DFT results

formula & symmetry & system & method & result \\
\hline
CoSb2-type IrN2 & - & uniaxial strain ∥ [100]: -1.5% & B3LYP+SOC & strain-induced change in total energy 4.943 meV/atom; uniaxial stress (+ tensile, − compressive) -11.35 GPa \\
ScGa2AlN4 & P-42m, #111 & -2.4% biaxial (100) strain at constant perpendicular cell length & WC & calculated smallest direct gap 3.117 eV \\